Calculated properties

DFT (r2SCAN) predicts that Zr$_2$GeN$_4$ in P2$_1$/m has a calculated band gap of 1.50 eV.
DFT (r2SCAN) predicts that the (10$\bar{1}$1) surface plane of Mn$_2$Co$_3$ in R$\bar{3}$m has a work function of 3.63 eV.
DFT (r2SCAN) gives MnMoN in Pmn2$_1$ a ρ$_{calc}$ of 7.93 g/cm³, a formation energy with respect to competing phases of 61 meV/atom, a cohesive energy of 4.95 eV/atom and a D(E$_F$) of 0.21 per eV per atom.
DFT (r2SCAN) predicts that the (001) surface plane of BaSr$_2$Fe$_4$Ru$_2$Ge$_6$ in I4/mmm has a work function of 1.32 eV.
r²SCAN+U+rVV10 gives CoSnNbO$_6$ in P$\bar{3}$1m a formation energy per atom of -2.03 eV/atom.
r²SCAN+U predicts that RuV$_2$O$_5$ in P$\bar{1}$ has a largest local moment of 1.48 μB, a μ$_{0M}$ of 0.28 T, a Fermi-level spin polarization magnitude of 100 % and a ferromagnetic stabilization energy relative to the lowest competing magnetic order of -66 meV per magnetic atom.
r²SCAN+rVV10 gives VBSeS3 in C2/m a formation energy per atom of -0.69 eV/atom.
DFT (PBEsol) gives NbMnC in P4/nmm a ρ$_{calc}$ of 7.81 g/cm³, a formation energy with respect to competing phases of 108 meV/atom and a D(E$_F$) of 0.74 per eV per atom.
DFT-LDA gives CuBi in P2$_1$/c a volume per atom of 22.2 A^3/atom.
DFT (r2SCAN) predicts that SrZr3CS5 in P2/m has a calculated band gap of 0.00 eV.
DFT (r2SCAN) gives Cs$_2$HgSn in Cmcm a volume per atom of 46.7 A^3/atom.
DFT (r2SCAN) gives CoAuO$_2$ in P6$_3$/mmc a calculated band gap of 0.61 eV.